formula; case; functional; remark; ΔGr (T = 25 °C, pi = 1 bar for every gas) [eV]; ΔGr (T = 400 °C, pi = 1 bar for every gas) [eV]; ΔGr (T = 900 °C, pi = 1 bar for every gas) [eV]
amorphous Nb2O5; reaction Nb-O + NH3 → Nb-NH2 + H-O of one molecule with one Nb-O bond, at one 2.05 Å bond picked as typical, with the attacked Nb bonded to 7 O, and the leaving O to 2 Nb at an angle of 110° to the bond; r2SCAN+rVV10; "this method missed its lab check on reaction energies; a learned potential made the glass; other bonds change too; the search is unsure in glasses with a metal; the attacked bond doesn't fully break"; 0.75; 1.40; 2.21